Calculated properties

hexagonal H4NF | GGA-PBEsol | bulk elastic modulus: 34 GPa
Y6Ge2Te3Se (space group C2) | SevenNet-l3i5 (machine-learned potential) | bulk elastic modulus: 57 GPa